Calculated properties

crystal & system & method & remark & result \\
\hline
O vacancy holding two H in amorphous Ga-Zn oxide (Ga:Zn = 1:2) & avg. over sites & DFT (r2SCAN) & a learned potential made the glass; not checked against measurements & reaction energy per H of filling the vacancy from H2 gas (negative if favourable) (charge 0 when empty and 0 when filled, Fermi level at the conduction band minimum) -0.03 eV; reaction energy per H of filling the vacancy from H2 gas (negative if favourable) (charge +2 when empty and 0 when filled, Fermi level at the conduction band minimum) -0.19 eV \\
V_O with two trapped H atoms in a-InGaZnO4 quenched at 270 K/ps & avg. over sites & DFT (r2SCAN) & a learned potential made the glass; not checked against measurements & reaction energy per H of filling the vacancy from H2 gas (negative if favourable) (charge 0 when empty and 0 when filled, Fermi level at the conduction band minimum) 0.12 eV; reaction energy per H of filling the vacancy from H2 gas (negative if favourable) (charge +2 when empty and 0 when filled, Fermi level at the conduction band minimum) 0.30 eV \\
V_OH defect (one H inside an O vacancy) in a-In-Ga-Zn-O with In:Ga:Zn = 2:1:1 & avg. over sites & HISS & a learned potential made the glass; not checked against measurements & reaction energy per H of filling the vacancy from H2 gas (negative if favourable) (charge 0 when empty and +1 when filled, Fermi level at the conduction band minimum) -0.27 eV; reaction energy per H of filling the vacancy from H2 gas (negative if favourable) (charge +2 when empty and +1 when filled, Fermi level at the conduction band minimum) -0.93 eV \\